Computed values

[harmonic transition-state theory on r2SCAN+rVV10//rev-vdW-DF2] reaction SiH4* → SiH3* + H* on Si-terminated IrSi(011) (axes b < a < c) precovered with 4.4 PF3 per nm², 1.57 nm² of surface per periodic cell (remark: the same calculation in rev-vdW-DF2 missed its lab check on clean surfaces' barriers; an adsorbed state may be short-lived; the saddle is mainly another motion than the bond's breaking): log10 of the backward rate constant in s⁻¹ (300 °C, per site at unit coverages) = 4.4
[r2SCAN+rVV10] amorphous hydrogenated silicon with 10 at.% hydrogen content (simulated as H₁₂Si₁₀₈), reaction Si-H + NH3 → Si-NH2 + H2 of one molecule with one Si-H bond, at one 1.5 Å bond picked as typical, with the attacked Si bonded to H at 1.50, Si at 2.30, Si at 2.32 and Si at 2.32 Å, and the leaving H to 1 Si, with the molecule beside it, before it reacts (remark: a learned potential made the glass; other bonds change too): Bader charge of the attacked Si = 0.74 e, Bader charge of the leaving H = -0.66 e, Bader charge of the molecule's N = -1.35 e, Bader charge of the transferred H = 0.44 e
[HSE06 on r2SCAN+rVV10 geometries] free-standing (111) slab of nonpolar orthorhombic (Pbcn) ZrO₂ with 3 cation layers, indexed with a = 5.0 Å, b = 5.6 Å, c = 5.2 Å, no adsorbates (remark: not checked against measurements; the Pbcn crystal isn't quite a minimum; it may have no barrier to the lower form; only metastable): surface energy (mean of both faces) = 1.36 J/m2, energy relative to the bulk monoclinic (P21/c) phase = 796.0 meV per cation, magnitude of the difference between its faces' vacuum levels = 0.50 eV
[GGA-PBEsol] a-SiO₂ surface at a coverage of 4.1 OH/nm², band of the bend of OH bonded to Si (the highest in wavenumber of 3 such; one mode per cell) at the reacting site after the step O-H* + O-MoOCl3* → (O)2MoOCl2* + HCl (earlier: MoOCl4 binds at O-H and loses Cl as HCl), cell covering 1.5 square nanometres (remark: such values missed their lab check in r2SCAN+rVV10; one small patch, and a learned potential made the glass; another conformer than in r2SCAN+rVV10; the product may have lower forms): harmonic wavenumber = 1085 cm-1
[PBEsol ΔSCF on r2SCAN+rVV10 geometries] bare β-Si3N4(0001), O atom (bonded to C and Si, and to Si of the surface; O-C 1.49 Å, O-Si 1.85 Å, O-surface Si 1.75 Å) of intact adsorbed Si(OEt)4, coverage 0.67 per nm² (remark: not checked against measurements; the surface is metastable, as it has a lower form; partly dissociated, with a bond stretched by over 18%): core-level O 1s binding-energy shift (relative to O bonded to C and Si in gaseous Si(OEt)4) = 1.54 eV
[rev-vdW-DF2] SiH₃N(CH₃)₂* on acac-precovered CoSi(100) (mixed Co–Si termination, 2.6 acac ligands/nm²), 1.56 nm² cell, acac: acetylacetonate (remark: this method missed its lab check on clean surfaces; it may split as it lands): adsorption energy (negative if bound) = -0.39 eV
[HSE06 hybrid DFT] GaAs, C-on-As substitution paired with an As vacancy, charge -1, spin 1/2, about C1 symmetry, nucleus: Ga with 4 As at 2.45 to 2.48 Å, 4.09 Å from the atom with the most spin (remark: this charge is never the stable one): net spin on the atom (in its Voronoi cell) = 0.029 electrons, net s spin on the atom (in its PAW sphere) = 0.010 electrons, net p spin on the atom (in its PAW sphere) = 0.012 electrons, net d spin on the atom (in its PAW sphere) = 0.003 electrons
[rev-vdW-DF2//r2SCAN+rVV10] monoclinic HfO₂(001) hydroxylated to 7.6 bridging OH/nm², reaction O-H* + O-GaMe2* → (O)2GaMe* + CH4 (later ligand exchange; following O-H* + GaMe3 → O-GaMe2* + CH4; the grafted Ga is bonded to two O of the surface), calculated in a cell of 1.06 square nanometers (remark: r2SCAN+rVV10 missed its lab check on barriers; may be largely strain): activation barrier = 1.51 eV, reverse barrier (from the adsorbed products) = 1.41 eV
[HSE06 hybrid DFT] Si, substitutional Zn paired with a Ni interstitial defect, charge -1, spin 1/2, about Cs symmetry, nucleus: Si with 4 Si at 2.36 Å, 8.01 Å from the atom with the most spin, mean of 2 alike (remark: the isotropic part lacks core polarization): isotropic ²⁹Si hyperfine coupling a = -7.99 MHz, axial ²⁹Si hyperfine coupling b (A∥ = a + 2b) = -1.33 MHz
[RPBE-D3//r2SCAN+rVV10] EtOH adsorbed on chlorinated α-Al2O3(0001), with 5.1 terminal Cl and 5.1 bridging OH per nm², intact molecule, surface coverage 0.73 nm^-2 (remark: not checked against measurements): adsorption energy (negative if bound) = -0.86 eV
[rev-vdW-DF2//r2SCAN+rVV10] initially unpassivated tantalum (110) surface with chlorine adsorbed to an areal density of 6.5 atoms/nm², reaction HCl(g) → Cl(surface) + 1/2 H2(g), simulation cell with a 0.92 nm² cross-section parallel to the surface (remark: r2SCAN+rVV10 missed its lab check): mean reaction energy (from zero up to this coverage) = -2.42 eV
[GGA-PBEsol] one W adatom on strained Ir(111) (εxx = εyy = +1.5%) (remark: the same calculation in r2SCAN+rVV10 missed its lab check on metal adatoms): adsorption energy from the free atom (negative if bound) = -7.674 eV
[DD-RSH-CAM] ordered In₀.₅Al₀.₅P in #115, Cu interstitial defect (remark: a lower state may be missing; this method missed its lab check): highest stable charge = 1 e, lowest stable charge = 0.00 e
[r2SCAN meta-GGA] amorphous gallium-zinc oxide (1:1 Ga:Zn), Zn atom (bonded to 3 O; to 4 O without the defect; 2.56 Å from the defect) at an O vacancy holding one H (charge -1; as H on metal; the missing O was bonded to 1 Ga and 3 Zn; nearest metals Ga at 1.8 Å, Zn at 2.6 Å, Zn at 2.6 Å, Zn at 2.7 Å and Ga at 2.8 Å) (remark: such values missed their lab check; a learned potential made the glass; metals trap two of the electrons; includes a lasting rearrangement of the glass; the sign means little, as η is near 1): quadrupole coupling C_Q of ⁶⁷Zn = 18.5 MHz, field-gradient asymmetry η = 1
[HSE06 hybrid DFT] ordered Hf₀.₅Zr₀.₅O₂ in #7, W-on-Hf substitution paired with an Y-on-Hf substitution, ordered alloy, ground-state structure in each charge state (remark: not checked against measurements): relaxation volume (charge +1, Fermi level at the valence band top) = 2.5 Å³, relaxation volume (charge +1, Fermi level at the conduction band bottom) = 4.2 Å³, slope of the formation energy with tensile biaxial strain in the (001) plane (charge +1, Fermi level at the valence band top) = -56 meV/%, slope of the formation energy with tensile strain under uniaxial stress along [100] (charge +1, Fermi level at the valence band top) = -48 meV/%
[r2SCAN+rVV10] clean (0001) surface of ruthenium, band of the antisymmetric deformation of CH3 bonded to N (mixed with the umbrella of CH3 bonded to N; the higher in wavenumber of 2 such; 2 modes per cell) at the reacting site before the step NMe2* → NMe* + CH3* (earlier: NMe2 is adsorbed alone), cell covering 1.0 square nanometres (remark: such values missed their lab check in r2SCAN+rVV10): harmonic wavenumber of the band's lowest mode = 1472 cm-1, harmonic wavenumber of the band's highest mode = 1491 cm-1
[HSE06 on r2SCAN geometries] amorphous indium-zinc oxide (1:3 In:Zn), O atom (bonded to 1 In and 3 Zn; to 4 Zn without the defect; 3.83 Å from the defect) at an O vacancy holding one H (charge -1; as H on metal; the missing O was bonded to 3 In and 1 Zn; nearest metals Zn at 1.8 Å, In at 1.9 Å, Zn at 2.0 Å, In at 2.8 Å and In at 3.7 Å) (remark: such values missed their lab check; a learned potential made the glass; it may ionize in a larger cell; metals trap two of the electrons, and in HSE06 such forms are almost never as stable as charge +1; includes a lasting rearrangement of the glass): quadrupole coupling C_Q of ¹⁷O = 1.89 MHz
[r2SCAN+rVV10] clean (110) surface of molybdenum, band of the skeletal bend at CH bonded to two C and two Mo (mixed with the skeletal bend at CH bonded to two C and Mo; the lower in wavenumber of 2 such; one mode per cell) at the reacting site after the step C5H5* → C5H4* + H* (earlier: Cp is adsorbed alone), cell covering 1.1 square nanometres (remark: the product may have lower forms): share of the named motion in the band = 41 %
[r2SCAN+rVV10//rev-vdW-DF2] reaction Co(tmeda)Cl2* → Co(tmeda)Cl* + Cl* on Si-terminated CoSi2(111) precovered with 16.1 Si per nm², 1.49 nm² cell, tmeda: tetramethylethylenediamine (remark: the same calculation in rev-vdW-DF2 missed its lab check on clean surfaces' barriers; no saddle, as the path falls straight to the products; a reactant or product has no intact minimum): energy of the proposed path's top relative to the gas-phase reactant = -1.96 eV
[RPBE] Ge_Cu at the (112)[11̄0] symmetric tilt grain boundary in θ-CuAl₂, one solute per 0.83 nm² of boundary area (remark: not checked against measurements): segregation energy from a substitutional site in bulk CuAl2 (negative if bound) (most stable site) = -0.02 eV
[DD-r2SCAN] C in Fd-3m, Al on C's site next to N on C's site, in its lowest form at each charge: lowest principal value of the elastic dipole (positive if it expands the crystal) (charge -1, Fermi level at the valence band top) = 23.4 eV, middle principal value of the elastic dipole (positive if it expands the crystal) (charge -1, Fermi level at the valence band top) = 27.2 eV, highest principal value of the elastic dipole (positive if it expands the crystal) (charge -1, Fermi level at the valence band top) = 49.7 eV
[LAK on r2SCAN geometries] amorphous In-Ga-Zn-O (In:Ga:Zn = 3:2:1), O atom (bonded to 3 In and 1 Zn; 3.06 Å from the defect) at an O vacancy holding two H (charge +2; as one H on metal and a hydroxyl; the missing O was bonded to 1 In, 1 Ga and 1 Zn; nearest metals Zn at 1.9 Å, Ga at 1.9 Å, In at 2.3 Å, Ga at 3.3 Å and In at 3.7 Å) (remark: such values missed their lab check; a learned potential made the glass; the sign means little, as η is near 1): quadrupole coupling C_Q of ¹⁷O = -1.91 MHz
[TASK on r2SCAN geometries] MgZnO2 (Pmc21) with Hf on 3.12% of the Zn sites (6.6×10²⁰ cm⁻³), ordered alloy, periodic array of neutral dopants, at the undoped r2SCAN lattice, no spin-orbit coupling (remark: not checked against measurements; one dopant per cell can't show mixed charge states): number of free carriers per dopant in the host's bands = 0.00
[GGA-PBEsol] perovskite SrTiO3 with 4 Na for Sr and 4 Nb for Ti in 8 formula units, one quasi-random cell, stress-free, space group P1 (remark: not checked against measurements): highest zone-center optical phonon (40-atom cell, no LO-TO splitting) = 873 cm-1
[r2SCAN+rVV10//rev-vdW-DF2] reaction Ru(EtCp)2* → Ru(cyclo[C(CHCH3)CHCHCHCH])(EtCp)* + H* on Al-terminated RuAl(100) precovered with 4.3 C2H5 per nm², 1.61 nm² of surface per periodic cell (remark: the same calculation in rev-vdW-DF2 missed its lab check on clean surfaces' barriers): activation barrier from the adsorbed reactant = 1.71 eV, energy of the transition state relative to the gas-phase reactant = 0.98 eV, energy of the transition state less that on the clean surface, both relative to the gas = 0.54 eV
[r2SCAN meta-GGA] amorphous indium-gallium oxide (3:1 In:Ga), In atom (neighbours O at 2.11, 2.14, 2.20, 2.21 and 2.39 Å; H at 1.85 Å; nearest metal Ga at 3.23 Å; 1.85 Å from the defect) at an O vacancy holding two H (charge 0; as two H on metals; the missing O was bonded to 3 In and 1 Ga; nearest metals Ga at 2.1 Å, In at 2.2 Å, In at 2.2 Å, In at 2.3 Å and In at 3.6 Å) (remark: not checked against measurements; a learned potential made the glass; with the core hole its sign may differ): initial-state In 1s binding-energy shift (relative to its element's mean in the defect-free film) = -0.18 eV, initial-state In 1s binding-energy shift (relative to the same atom without the defect) = 0.07 eV
[HSE06 ΔSCF] GeO₂/Ge(001), Ge atom (bonded to 3 O at 1.88 to 1.92 Å; 1.6 Å from the defect's centre; 5.1 Å into the amorphous GeO2 from the interface) at an O vacancy (charge 0; 4.9 Å into the amorphous GeO2 from the interface) in a stack (remark: atoms' shifts narrowly missed their lab check; one small model of the interface; atoms move off their sites; includes this model's interface dipole): core-level Ge 2p binding-energy shift (relative to the mean line inside the Ge without the defect) = -0.04 eV
[r2SCAN meta-GGA] TiAl in #123, L1_0 structure, deformed only along the normal to (110), lattice in the plane held (remark: past the first instability in r2SCAN): in-plane normal stress (along [001], at the highest stress, positive in tension) = 16.7 GPa, in-plane normal stress (perpendicular to [001] in the plane, at the highest stress, positive in tension) = 11.5 GPa, shortest Ti-Ti distance (among the unstrained crystal's neighbours, at the highest stress) = 2.81 Å, longest Ti-Ti distance (among the unstrained crystal's neighbours, at the highest stress) = 3.65 Å, shortest Al-Al distance (among the unstrained crystal's neighbours, at the highest stress) = 2.81 Å, longest Al-Al distance (among the unstrained crystal's neighbours, at the highest stress) = 3.65 Å
[RPBE] single magnesium adatom at the B-type step edge, with its triangular microfacet, on copper (111): energy at the step's foot relative to the terrace = -0.503 eV
[harmonic transition-state theory on RPBE//rev-vdW-DF2] the reaction SiH3CH3* → SiH2CH3* + H* on Si-terminated TaSi2(10-12) precovered with 9.2 Cl per nm², 1.53 nm² cell (remark: the layer has a lower arrangement that the search missed; the surface itself rearranges; the layer rearranges into a higher form than its reference, and a lower one may exist; may include a further rebuilding of the surface; the layer is metastable): log10 of the reaction probability per collision from the gas (300 °C, if the layer doesn't block it) = -22.1
[r2SCAN ΔSCF on HSE06 geometries] SiO₂/4H-SiC(112̄0) interface, O atom (bonded to 2 Si at 1.64 to 1.65 Å with an angle of 144°; 2.4 Å from the defect's centre; 3.9 Å into the amorphous SiO2 from the interface) at an O vacancy (charge 0; 3.9 Å into the amorphous SiO2 from the interface) in a stack (remark: atoms' shifts narrowly missed their lab check; one small model of the interface): core-level O 1s binding-energy shift (relative to the same atom without the defect) = -0.29 eV
[r2SCAN meta-GGA] BeSe(111) surface in #216, asymmetric 20.9 Å slab cleaved across an interlayer gap of 2.24 Å to expose beryllium and selenium faces, positions optimized in the 1×1 cell, selenium face, Se atom nearest the vacuum (remark: may depend on the slab's thickness): outward displacement from the bulk site = 0.10 Å, lateral displacement from the bulk site = 0.00 Å, Bader charge = -1.27 e, shortest Se-Be distance = 2.264 Å, atomic magnetic moment = 0.04 μB